{"compound": "(110) tetragonal Au2Zr3Hf surface", "space_group": "P4mm, tetragonal", "system": "9.2 Å thick layer", "method": "HSE", "remark": "doubtful: it includes the strain energy of another functional's geometry", "specific surface energy [J/m²]": 2.0}
{"compound": "trigonal Pt5SSe5Te4", "space_group": "P3m1, trigonal", "system": "Bi_Se center (site 2 of 5), substitution level 1/15", "method": "DFT-LDA", "density of states within about 0.4 eV of the Fermi energy [states/eV per atom]": 0.326}
{"compound": "BaIn4Ge2", "space_group": "P42/mnm", "method": "PET-OMat-S (machine-learned potential)", "remark": "doubtful: the cell is unstable against strain in DFT", "C11 [GPa]": 36.83, "C12 [GPa]": 38.57, "C13 [GPa]": 30.42, "C33 [GPa]": 49.92, "C44 [GPa]": 11.30}
{"compound": "stannite HgCu2SiTe4", "space_group": "I-42m, tetragonal", "system": "Ga_Cu center, substitution level 1/8", "method": "MACE-MPA-0 (machine-learned potential)", "ΔE_sub [eV]": 0.4}
{"compound": "Mo4S5Se2Te", "system": "neutral Te-on-Se antisite (site 2 of 2) in a sheet, 36-atom cell", "method": "GGA-PBEsol", "calculated width of the largest electronic gap close to E_F [eV]": 1.596, "calculated energy gap between occupied and unoccupied states [eV]": 1.596}
{"compound": "cubic PbY6GeC2", "space_group": "Fm-3m, cubic", "method": "r²SCAN", "K_0 [GPa]": 85}
{"compound": "orthorhombic Co2MoTi3Si3", "space_group": "Amm2, orthorhombic", "system": "Hf_Ti center (site 2 of 2), substitution level 1/12", "method": "GGA-PBEsol", "density of states within about 0.4 eV of the Fermi energy [states/eV per atom]": 0.564}
{"compound": "(110) cubic RhIrMnHf surface", "space_group": "F-43m, cubic", "system": "4.4 Å thick layer", "method": "HSE", "magnetization M [Bohr magnetons per atom]": 1.2}
{"compound": "monoclinic Rh10GeAs4", "space_group": "C2/m, monoclinic", "system": "Co_Rh center (site 4 of 5), substitution level 1/30", "method": "r²SCAN", "density of states within about 0.4 eV of the Fermi energy [states/eV per atom]": 0.444}
{"compound": "CaAg2GeS4", "space_group": "I222", "system": "(100) surface, 6.8 Å film", "method": "rev-vdW-DF2", "electron affinity χ [eV]": 4.6}
{"compound": "(110) orthorhombic HgCu2SiSe2Te2 surface", "space_group": "Fmm2, orthorhombic", "system": "5.9 Å thick layer", "method": "r2SCAN+D3(BJ)", "VBM depth below vacuum [eV]": 5.3}
{"compound": "Ti5TaRu6", "space_group": "Immm", "system": "(001) surface, 19.5 Å film", "method": "HSE", "calculated energy band gap [eV]": 0.0}